When NaTaS2 (P63/mmc) is calculated with r2SCAN, of the electrons alone, at long wavelengths, the birefringence δ is 1.230.
When KMnOBr2 (P4/mbm) is calculated with r2SCAN+rVV10, the electron density-of-states effective mass is 3.07 m₀, the electron effective mass in the lightest direction is 1.10 m₀, the electron effective mass in the heaviest direction is 1.78 m₀, the splitting between the lowest and next conduction bands at the conduction band minimum is 0.77 eV, the DOS effective mass m_d* for holes is 5.45 m₀ and the hole effective mass in the lightest direction is 0.64 m₀.
We ran r2SCAN+rVV10 on ScI3 (#193) and found that its heat of formation is -1.40 eV/atom. When ScI3 (R-3) is measured, the formation enthalpy is -531.7 kJ/mol (298 K).
We ran r2SCAN on LiBH3 (#12) and found that its magnetic moment is 0.00 μ_B/atom.
When Li3FeMoO5 (P-1) is calculated with r2SCAN+U, the volume is 9.3 Å^3/atom.
We ran HSE06 on Tl3MoO4(HTeO3)·2H2O (#2) and found that its calculated direct band gap is 3.80 eV and its calculated band gap with SOC is 3.30 eV.
When K2Au (Fd-3m) is calculated with PBE, the volume is 51.5 Å^3/atom.
We ran r2SCAN+rVV10 on In2ZnS4 (#11) and found that its magnetic moment is 0.00 μ_B/atom.
We ran r2SCAN on RhCuBa2N2 (#47) and found that its intrinsic resistivity at 300 K is 14.6 uOhm cm.
We ran r2SCAN+rVV10 on Ga2Mg3As4 (#5) and found that its heat of formation is -0.51 eV/atom.
We ran Boltzmann equation in r2SCAN on ZrCu2Tl2S4 (#12) (temperature: 300) and found that its isotropic average of the lattice thermal conductivity tensor at 300 K (Boltzmann transport, r2SCAN meta-GGA) is 0.87 W/(m·K).
We ran isotropic Eliashberg theory in PBEsol on Sc2Rh6C (Fm-3m) and found that its superconducting critical temperature T_c from the isotropic Eliashberg equations is 0.0 K.
We ran r2SCAN on Ir7Os2C (#187) and found that its 58.4 nm reflectivity calculated with time-dependent DFT is 31.8 %, its 30.4 nm reflectivity calculated with time-dependent DFT is 2.59 %, its absorption length at 58.4 nm (TDDFT) is 3.6 nm and its absorption length at 30.4 nm (TDDFT) is 14.4 nm.
When Ni3LiO4 (#221) is calculated with r2SCAN+U, the calculated density is 5.95 g/cc, the E_hull (compound itself excluded from the hull) is 64 meV atom⁻¹ and the DOS(E_F) is 0.22 per eV per atom.
We ran a calculation of masses (PBEsol's bands fitted to HSE06's, with spin-orbit coupling) on Pb2CaSrS4 (#99) (carriers: both) and found that its smallest principal electron effective mass (HSE06) is 0.19 m₀, its HSE06 electron DOS mass is 1.35 m₀, its assured HSE06 electron DOS effective mass is 1.35 m₀, its electron Fermi-surface complexity factor calculated with the HSE06 hybrid functional is 10.3, its assured N_v*K* for electrons (HSE06) is 10.3 and its smallest HSE06 direct gap between the first and second conduction bands near the band edge is 0.13 eV.
When AgLiF4 (#12) is calculated with r2SCAN, the calculated density is 4.32 g/cc, the E_hull (compound itself excluded from the hull) is 10 meV atom⁻¹ and the crystal binding energy relative to isolated atoms is 3.21 eV/atom.
When SnTiPb2O6 (#107) is calculated with r2SCAN, the magnetic moment is 0.00 μ_B/atom.
We ran r2SCAN+rVV10 on BiAuNa2 (#63) and found that its magnetic moment is 0.00 μ_B/atom.
When Ca2PbF6 (Immm) is calculated with HSE06, the heat of formation is -3.50 eV/atom.
When OsBa2N4 (#11) (temperature: 300) is calculated with Boltzmann equation in r2SCAN, the isotropic average of the lattice thermal conductivity tensor at 300 K (Boltzmann transport, r2SCAN meta-GGA) is 1.07 W/(m·K).
We ran HSE06 on TiTlLi3Se4 (#215) and found that its calculated direct band gap is 3.25 eV.
We ran r2SCAN+rVV10 on TaPdPt2 (Pmmn) and found that its magnetic moment is 0.00 μ_B/atom.
When MnGeS2 (#123) is calculated with r2SCAN+rVV10, the heat of formation is -0.62 eV/atom.
When YbBr2 (#58) is calculated with Boltzmann equation in r2SCAN+rVV10, the isotropic average of the lattice thermal conductivity tensor at 300 K (Boltzmann transport, r2SCAN meta-GGA) is 1.08 W/(m·K).
We ran r2SCAN, of the electrons alone, at long wavelengths on BeN6 (#84) and found that its birefringence δ is 0.284 and its refractive index n is 1.642.
When beta-Y2Si2O7 is calculated with HSE06, the calculated bandgap is 6.59 eV.
We ran r2SCAN on Pb(HCO2)2 (#44) and found that its magnetic moment is 0.00 μ_B/atom.
We ran r2SCAN on Si2P3 (#44) and found that its calculated density is 2.47 g/cc, its E_hull (compound itself excluded from the hull) is 162 meV atom⁻¹, its crystal binding energy relative to isolated atoms is 3.91 eV/atom and its DOS(E_F) is 0.27 per eV per atom.
When Li2ZrP2 (P-3m1) is calculated with HSE06, the calculated bandgap is 0.08 eV.
We ran r2SCAN on InAgPd4Si (#123) and found that its calculated bandgap is 0.00 eV.
When AlHS2 (#4) is calculated with r2SCAN, the magnetic moment is 0.00 μ_B/atom.
We ran HSE06 on Tl2Te3 (C2/c) and found that its calculated bandgap is 1.11 eV. Experiment gives it a band gap of 0.7 eV.